| Formula | Symmetry | System | Theory | Remark | Result |
|---|---|---|---|---|---|
| monoclinic Mo3WSeTe7 | Pm, no. 6 | biaxial ε_∥ = +1.6%, (001) plane | rev-vdW-DF2 | doubtful | E_strain 5.288 meV/atom |
| tetragonal ordered Si0.5Ge0.5O2 | I41md, no. 109 | -2% strain applied along the [001] axis | PBEsol+D3(BJ) | - | E_strain 6.078 meV/atom; uniaxial stress σ (positive in tension) -11.30 GPa |
| tetragonal ordered ZnSe0.5Te0.5 | P-4m2, no. 115 | +2% strain applied along the [110] axis | Stillinger-Weber (force field) | - | E_strain 2.086 meV/atom; uniaxial stress σ (positive in tension) 1.320 GPa |
| monoclinic bismuth antimonide | P2/m, no. 10 | +3% shear, axes [001] and [010] | MACE-MPA-0 (machine-learned potential) | - | E_strain 0.681 meV/atom; τ_shear 0.210 GPa |
| hexagonal WSSe | P-6m2, no. 187 | biaxial ε_∥ = +0.8%, (0001) plane | r2SCAN+D3(BJ) | - | E_strain 2.078 meV/atom; average in-plane stress (σ_xx + σ_yy)/2 (tensile > 0) 2.144 GPa |
| indium phosphide | - | -0.5% strain applied along the [110] axis | DFT-PBEsol | - | E_strain 0.181 meV/atom; uniaxial stress σ (positive in tension) -0.441 GPa |
| Ti2PdNiSi4 | Pm | +2.25% shear strain between [010] and [001] | DFT-PBEsol | - | E_strain 2.447 meV/atom; τ_shear 2.466 GPa |
| BaSr2MgGe2O8 | P-3m1 | -4.5% biaxial strain in the (0001) plane, other dimensions held | SevenNet-l3i5 (machine-learned potential) | - | E_strain 41.14 meV/atom; average in-plane stress (σ_xx + σ_yy)/2 (tensile > 0) -11.18 GPa |